Simulation summary

Calculations on amorphous B0.65Y0.27Al0.08Ox with r2SCAN with HSE06's shift (remark: a learned potential made the glass) yield a calculated Tauc gap of 6.70 eV and a refractive index at a wavelength of 633 nm of 1.685.
Calculations on amorphous Se0.4Te0.34Ge0.2Si0.06 with r2SCAN with HSE06's shift (remark: a learned potential made the glass) yield a refractive index at a wavelength of 1550 nm of 3.102.
With r2SCAN with HSE06's shift, we obtain for amorphous Zn0.51Si0.3W0.19O1.68 (remark: a learned potential made the glass) a calculated Tauc gap of 4.45 eV and a refractive index at a wavelength of 633 nm of 1.789.
With r2SCAN with HSE06's shift, we obtain for amorphous Hf0.59Nb0.23Bi0.18O2.02 (remark: a learned potential made the glass) a calculated Tauc gap of 4.22 eV and a refractive index at a wavelength of 633 nm of 2.155.